Computed values

With r2SCAN, we obtain for vanadium diffusing by the vacancy mechanism in C1 Mo1 (No. 187) (on Mo's site, paired with a vacancy of Mo, rich limits set by the pure elements or spontaneous vacancies, ignoring other compounds) (remark: this method missed its lab check; diffusion in real samples may be far faster) a Q with thermal equilibrium vacancies (Mo-rich limit) of 8.72 eV and a Q with thermal equilibrium vacancies (C-rich limit) of 8.29 eV.
With RPBE on r2SCAN geometries, we obtain for tin diffusing by the vacancy mechanism in N3 Nb4 (No. 139) (on Nb's site, paired with a vacancy of Nb, rich limits set by the pure elements or spontaneous vacancies, ignoring other compounds) (remark: the same calculation in r2SCAN missed its lab check; diffusion in real samples may be far faster) a Q with thermal equilibrium vacancies (Nb-rich limit) of 4.20 eV and a Q with thermal equilibrium vacancies (N-rich limit) of 2.83 eV.
Calculations on palladium diffusing by the vacancy mechanism in Mo1 N1 (No. 62) (on Mo's site, paired with a vacancy of Mo, axes b < c < a, rich limits set by the pure elements or spontaneous vacancies, ignoring other compounds) with r2SCAN (remark: this method missed its lab check; the perfect host can distort, which makes this less sure; a structure wasn't relaxed in its final electronic state; diffusion in real samples may be far faster) yield a Q with thermal equilibrium vacancies (Mo-rich limit) of 3.23 eV and a Q with thermal equilibrium vacancies (N-rich limit) of 2.20 eV.
With r2SCAN, we obtain for gallium diffusing by the vacancy mechanism in W (No. 223) (on W's site, paired with a vacancy of W) (remark: this method missed its lab check on differences between solutes) an Ea for diffusion, equilibrium cv of 6.53 eV and an activation energy of diffusion at a fixed vacancy concentration of 2.76 eV.
With optB86b-vdW on r2SCAN geometries, we obtain for cobalt diffusing by the vacancy mechanism in C1 Hf1 (No. 225) (on C's site, paired with a vacancy of C, rich limits set by the pure elements or spontaneous vacancies, ignoring other compounds) (remark: the same calculation in r2SCAN missed its lab check; a lower path may be missing; diffusion in real samples may be far faster) a Q with thermal equilibrium vacancies (Hf-rich limit) of 2.17 eV and a Q with thermal equilibrium vacancies (C-rich limit) of 3.59 eV.
With optB86b-vdW on r2SCAN geometries, we obtain for iridium diffusing by the vacancy mechanism in Hf (No. 194) (on Hf's site, paired with a vacancy of Hf) (remark: the same calculation in r2SCAN missed its lab check on differences between solutes) an Ea for diffusion, equilibrium cv of 3.08 eV and an activation energy of diffusion at a fixed vacancy concentration of 0.76 eV.
With optB86b-vdW on r2SCAN geometries, we obtain for beryllium diffusing by the vacancy mechanism in N1 Ta1 (No. 187) (on N's site, paired with a vacancy of N, rich limits set by the pure elements or spontaneous vacancies, ignoring other compounds) (remark: the same calculation in r2SCAN missed its lab check; may not be converged with the cell's size; diffusion in real samples may be far faster) a Q with thermal equilibrium vacancies (Ta-rich limit) of 5.15 eV and a Q with thermal equilibrium vacancies (N-rich limit) of 7.82 eV.
With RPBE on r2SCAN geometries, we obtain for calcium diffusing by the vacancy mechanism in N1 Nb1 (No. 187) (on Nb's site, paired with a vacancy of Nb, rich limits set by the pure elements or spontaneous vacancies, ignoring other compounds) (remark: the same calculation in r2SCAN missed its lab check; a structure wasn't relaxed in its final electronic state; diffusion in real samples may be far faster) a Q with thermal equilibrium vacancies (Nb-rich limit) of 5.25 eV and a Q with thermal equilibrium vacancies (N-rich limit) of 3.34 eV.
Calculations on ruthenium diffusing by the vacancy mechanism in Al3 Nb1 (No. 139) (starting from Ru on Al's site and a vacancy of Al, whose lowest pair has Ru moved to Nb's site, rich limits set by the pure elements or spontaneous vacancies, ignoring other compounds) with PBEsol on r2SCAN geometries (remark: the same calculation in r2SCAN missed its lab check; diffusion in real samples may be far faster) yield a Q with thermal equilibrium vacancies (Nb-rich limit) of 2.88 eV and a Q with thermal equilibrium vacancies (Al-rich limit) of 3.45 eV.
With r2SCAN, we obtain for nickel diffusing by the vacancy mechanism in C1 Nb1 (No. 225) (on C's site, paired with a vacancy of C, rich limits set by the pure elements or spontaneous vacancies, ignoring other compounds) (remark: this method missed its lab check; diffusion in real samples may be far faster) a Q with thermal equilibrium vacancies (Nb-rich limit) of 2.58 eV and a Q with thermal equilibrium vacancies (C-rich limit) of 2.64 eV.
With optB86b-vdW on r2SCAN geometries, we obtain for gallium diffusing by the vacancy mechanism in B2 Zr1 (No. 191) (on Zr's site, paired with a vacancy of Zr, rich limits set by the pure elements or spontaneous vacancies, ignoring other compounds) (remark: the same calculation in r2SCAN missed its lab check; may not be converged with the cell's size; diffusion in real samples may be far faster) a Q with thermal equilibrium vacancies (Zr-rich limit) of 9.68 eV and a Q with thermal equilibrium vacancies (B-rich limit) of 6.53 eV.
Calculations on zirconium diffusing by the vacancy mechanism in Al3 Ru2 (No. 139) (on Al's site, paired with a vacancy of Al, rich limits set by the pure elements or spontaneous vacancies, ignoring other compounds) with r2SCAN (remark: this method missed its lab check; a lower, disordered structure isn't counted; an upper bound; diffusion in real samples may be far faster) yield a Q with thermal equilibrium vacancies (Ru-rich limit) of 3.47 eV and a Q with thermal equilibrium vacancies (Al-rich limit) of 4.74 eV.
With RPBE on r2SCAN geometries, we obtain for Hf migration by the vacancy mechanism in Pd2Si (P-62m) (on Pd's site, paired with a vacancy of Pd, rich limits set by the pure elements or spontaneous vacancies, ignoring other compounds) (remark: the same calculation in r2SCAN missed its lab check; the whole cell distorts, so it may depend on the cell's size; diffusion in real samples may be far faster) a Q with thermal equilibrium vacancies (Pd-rich limit) of 2.60 eV and a Q with thermal equilibrium vacancies (Si-rich limit) of 1.61 eV.
Calculations on Au migration by the vacancy mechanism in WC (P-6m2) (on C's site, paired with a vacancy of C, rich limits set by the pure elements or spontaneous vacancies, ignoring other compounds) with PBEsol on r2SCAN geometries (remark: the same calculation in r2SCAN missed its lab check; an upper bound; diffusion in real samples may be far faster) yield a Q with thermal equilibrium vacancies (W-rich limit) of 5.18 eV and a Q with thermal equilibrium vacancies (C-rich limit) of 5.67 eV.
Calculations on Fe migration by the vacancy mechanism in ZrC (Fm-3m) (on C's site, paired with a vacancy of C, rich limits set by the pure elements or spontaneous vacancies, ignoring other compounds) with optB86b-vdW on r2SCAN geometries (remark: the same calculation in r2SCAN missed its lab check; diffusion in real samples may be far faster) yield a Q with thermal equilibrium vacancies (Zr-rich limit) of 1.82 eV and a Q with thermal equilibrium vacancies (C-rich limit) of 3.00 eV.
With RPBE on r2SCAN geometries, we obtain for magnesium diffusing by the vacancy mechanism in Al1 Rh1 (No. 221) (on Rh's site, paired with a vacancy of Rh, rich limits set by the pure elements or spontaneous vacancies, ignoring other compounds) (remark: the same calculation in r2SCAN missed its lab check; an upper bound; diffusion in real samples may be far faster) a Q with thermal equilibrium vacancies (Rh-rich limit) of 4.72 eV and a Q with thermal equilibrium vacancies (Al-rich limit) of 3.13 eV.